Calculated properties

| Formula | Symmetry | Case | Functional | Remark | Result |
|---|---|---|---|---|---|
| Sb2 Si1 Zr6 | P-62m, #189 | - | hybrid DFT (HSE06) | - | calculated E_gap 0.0 eV |
| Ba1 Hf1 S4 Sr1 | P21/m, #11 | - | DFT (r2SCAN) | - | ΔEf -2.1 eV per atom |
| B1 Ga1 N2 | Aem2, #39 | external pressure of 2 GPa | r²SCAN+rVV10 | - | hole effective mass mh* harmonically averaged over directions 1.085 m_e |
| Al1 Au1 Sc1 | P-62c, #190 | - | hybrid DFT (HSE06) | - | atomic volume 18 A^3/atom |
| Nb5Ni2 | I4/mmm | on the lattice of Nb5Pd2 | DFT (PBEsol) | - | bulk elastic modulus 144 GPa |
| Al10 Nb1 W1 | P312, #149 | - | optB86b-vdW+SOC | - | N(E) within ~0.4 eV of EF 0.394 states/eV per atom |
| Ni1 Si1 | Pmmn, #59 | - | vdW-DF-cx | - | N(E) within ~0.2 eV of EF 0.276 states/eV per atom; avg. Fermi velocity vF 5.875 10⁵ m/s |
| Na2Sc2SbCl5 | I4/mmm | at 1 GPa | rev-vdW-DF2 | - | atomic volume 24 A^3/atom |
| B2 Ge1 Mg1 O6 | R-3, #148 | under +1.5% shear between [1-100] and [0001] | DFT (LDA) | - | calculated smallest valence-to-conduction band gap at the same k-point 4.739 eV |
| Au2 Ga1 Mg2 | Immm, #71 | - | rev-vdW-DF2 | - | N(E) within ~0.2 eV of EF 0.283 states/eV per atom |
| Al3 Ni1 Y3 Zn2 | P-62m, #189 | under uniaxial strain of +1% in the [0001] direction | DFT (r2SCAN) | - | atomic volume 20 A^3/atom |
| Cu2 Ga1 Te4 Zn1 | Fmm2, #42 | - | r²SCAN+SOC | - | N(E) within ~0.4 eV of EF 0.412 states/eV per atom |
| Mg2V3O8 | C2/m | - | vdW-DF2 | - | magnetization M 0.1 Bohr magnetons per atom |
| ordered MgSi0.5Ge0.5O3 | C2/m, #12 | - | DFT (PBEsol) | - | atomic volume 9 A^3/atom |
| CuAg7 | Fm-3m | - | GFN1-xTB (tight binding) | - | atomic volume 18 A^3/atom |
| Ba4 Li1 Nb2 O12 Ta1 | I4/mmm, #139 | in the LiSr4TaNb2O12 lattice | evGW@r²SCAN | - | calculated smallest valence-to-conduction band gap at the same k-point 4.749 eV |
| Ba1 F1 Ge1 | R-3m, #166 | - | hybrid DFT (HSE06) | doubtful: it includes the strain energy of another functional's geometry | ΔEf -2.3 eV per atom |
| C2 P2 Ti3 V1 | P-3m1, #164 | under uniaxial strain of +3.6% in the [0001] direction | DFT (r2SCAN) | - | N(E) within ~0.4 eV of EF 0.444 states/eV per atom; strain energy 14.21 meV atom⁻¹; uniaxial stress (tension positive) 10.22 GPa |
| ordered Mg0.4Hg0.6S | I-4m2, #119 | - | hybrid DFT (HSE06) | - | calculated smallest valence-to-conduction band gap at the same k-point 1.663 eV; median optical excitation energy 6.392 eV |
| O2 Pr2 S1 | P-3m1, #164 | - | MACE-MPA-0 (machine-learned potential) | - | atomic volume 19 A^3/atom |
| C7H8Se | P21, #4 | - | r²SCAN+D3(BJ) | - | unit cell dimension a 5.518 Å; unit-cell edge length b 4.817 Å; c-axis length 12.86 Å; density 1.678 g cm⁻³; mean nearest-neighbour distance 1.153 Å; β (conventional cell) 97.84 degrees |
| ordered In0.5Al0.25Ga0.25P0.5As0.5 | P1, #1 | - | DFT (PBEsol) | - | ΔEf -0.3 eV per atom |
| ordered RbNaCuSb0.5P0.5 | Pm, #6 | - | DFT (r2SCAN) | - | ΔEf -0.4 eV per atom |
| ordered In0.5Al0.5As0.25Sb0.75 | Fmm2, #42 | - | DFT (r2SCAN) | - | density 4.941 g cm⁻³; mean nearest-neighbour distance 2.611 Å; unit cell dimension a 8.803 Å; unit-cell edge length b 8.847 Å; c-axis length 12.49 Å; average In-site bond length (4 nearest neighbors) 2.772 Å |